crystal & space group & case & method & remark & result \\
\hline
baddeleyite (ZrO$_{2}$) & - & Ca$_{\mathrm{Zr}}$-Nb$_{\mathrm{Zr}}$ pair, charge -1, atom: Ca with 7 O at 2.20 to 2.38 Å, part of the defect & HSE06 ΔSCF on r²SCAN geometries & such values missed their lab check, which had only other elements & Ca 2p XPS chemical shift vs. Ca on the Zr site (q = -2) 0.30 eV \\
4H-SiC & P6$_{3}$mc & Ti$_{\mathrm{Si}}$-V$_{\mathrm{Si}}$ pair, on the hexagonal site of Si and the quasi-cubic site of Si, net spin 2 μB at charge 0 and 3 μB at charge -1, in a metastable form at charge 0 & HSE06 + one-dimensional multiphonon theory & the same atoms are lower as another defect; may be a broken-symmetry spin state; the spin is unsure; the pair isn't bound at some charges; other routes probably dominate; such values missed their lab check badly, and real capture can be far faster & direct multiphonon hole capture cross-section at 300 K, charge state -1 2.3e-18 cm²; direct multiphonon hole capture cross-section at 150 K, charge state -1 3.2e-18 cm²; direct multiphonon hole capture cross-section at 450 K, charge state -1 2.8e-18 cm²; C$_{p}$ (300 K, direct multiphonon capture, defect charge q = -1 before capture) 2.1e-11 cm³/s; activation energy of the hole capture cross section near 300 K for charge state -1 0.00 eV \\